{"compound": "triclinic C₉H₇Cl₂NO", "space_group": "P1̄, triclinic", "method": "r2SCAN+rVV10", "formation energy [eV per atom]": -0.22}
{"compound": "orthorhombic Y₃Pd₄P₄", "space_group": "Immm, orthorhombic", "method": "r²SCAN", "mean interband ε″ (800–2500 nm)": 19}
{"compound": "rhombohedral CeHf₃N₄", "space_group": "R3̄m, rhombohedral", "method": "r²SCAN", "N 2p PDOS per atom integrated over occupied states": 4.1, "occupied N 2p band center relative to the Fermi level [eV]": -5.14}
{"compound": "LaAg2Sn2", "space_group": "P4/nmm", "method": "r²SCAN", "La 5d PDOS per atom integrated over occupied states": 2.1, "occupied La 5d band center relative to the Fermi level [eV]": -2.05, "La 4f PDOS per atom integrated over occupied states": 0.2, "occupied La 4f band center relative to the Fermi level [eV]": -1.32, "Ag 4d PDOS per atom integrated over occupied states": 9.8, "occupied Ag 4d band center relative to the Fermi level [eV]": -5.26}
{"compound": "rhombohedral Li₄DyEr₃S₈", "space_group": "R3̄m, rhombohedral", "method": "r²SCAN", "average partial charge on lithium by Bader partitioning [e]": 0.91, "average partial charge on dysprosium by Bader partitioning [e]": 1.95, "average partial charge on erbium by Bader partitioning [e]": 1.96, "average partial charge on sulfur by Bader partitioning [e]": -1.43}
{"compound": "rhombohedral Ir₃Se₈", "space_group": "R3̄, rhombohedral", "system": "193Ir Mössbauer parameters", "method": "r²SCAN", "Ir isomer shift δ (vs. Ir metal) [mm/s]": -0.88}
{"compound": "Mg6CdZnO8", "space_group": "P4/mmm", "method": "GW (G₀W₀@r2SCAN)", "quasiparticle renormalization factor Z at the VBM": 0.80, "quasiparticle residue at the bottom of the conduction band": 0.84, "calculated energy gap including spin-orbit interaction [eV]": 3.69}
{"compound": "monoclinic BaPdZrS₃", "space_group": "P2₁/m, monoclinic", "method": "r²SCAN", "calculated electronic band gap [eV]": 0.00}